First-principles data

| Compound | Space group | System | Method | Theoretical SOC-corrected band gap [eV] |
|---|---|---|---|---|
| ZnBe2S3 | Cc, no. 9 | - | derived from HSE06 and from r2SCAN's bands fitted to HSE06's (with spin-orbit coupling) | 4.08 |
| Rb9Tl7V8O28 | P3m1, no. 156 | - | HSE | 3.31 |
| YHSe | P63/mmc, no. 194 | temperature: 300, carriers: holes, doping: 19 | r2SCAN's bands with HSE06's correction to the gap (with spin-orbit coupling) | 2.67 |
| MgS2 | Pa-3, no. 205 | temperature: 300, carriers: holes, doping: 19 | r2SCAN's bands with HSE06's correction to the gap (with spin-orbit coupling) | 3.53 |
| Li6BeO4 | Cmcm, no. 63 | temperature: 300, bands: hse06, carriers: holes, doping: 19 | derived from HSE06 and from r2SCAN's bands fitted to HSE06's (with spin-orbit coupling) | 7.06 |
| AuBI4 | P-42c | temperature: 300, bands: hse06, carriers: holes, doping: 19 | derived from HSE06 and from r2SCAN's bands fitted to HSE06's (with spin-orbit coupling) | 2.80 |